tetragonal Sr₂SnGeF₈ (P4mm), on the lattice of Ba2SnGeF8 by r2SCAN+SOC → hole effective mass mh* harmonically averaged over directions 3.434 m₀
monoclinic YAlN₂ (Cm), Pm order with 50% unlike pairs by GGA-PBE → volume 14.4 Å³/atom
orthorhombic Ba₃B₂As₄ (P2₁2₁2₁), at 2 GPa by GGA-PBEsol → hole effective mass mh* harmonically averaged over directions 1.742 m₀
MoIrSiGe (Pmm2) by GGA-PBEsol (remark: doubtful: it includes the strain energy of another functional's geometry) → formation energy per atom -0.25 eV/atom
monoclinic Sb₂Ga₂PAs₃ (Pm) by HSE06@PBE → theoretical direct gap Eg,dir 1.341 eV
hexagonal BiSbS₄ (P6̄m2) by GGA-PBEsol (remark: doubtful: it includes the strain energy of another functional's geometry) → formation energy per atom 0.05 eV/atom
tetragonal MnPt₄ (I4/mmm) by GGA-PBE → formation energy per atom -0.18 eV/atom
trigonal CoPd₂Si₆ (P3̄m1) by GGA-PBE → density of states within about 0.2 eV of the Fermi energy 0.218 states/eV per atom
trigonal Sc₂AlN₃ (P3̄m1), +2.4% uniaxial strain along [0001] by GGA-PBE → theoretical direct gap Eg,dir 1.759 eV
tetragonal NbWO₄ (I4̄m2) by MS2 (remark: doubtful: it includes the strain energy of another functional's geometry) → formation energy per atom -2.15 eV/atom
tetragonal Ca₃MnReSe₇ (I4mm) by DFT-LDA → theoretical band-gap energy 0.00 eV
2H-AlN, -1.5% uniaxial strain along [11-20] by GW (G0W0 from PBE) → theoretical direct gap Eg,dir 5.618 eV [experimental value: unstrained AlN (2H, P63mc): band gap 6.2 eV (300 K)]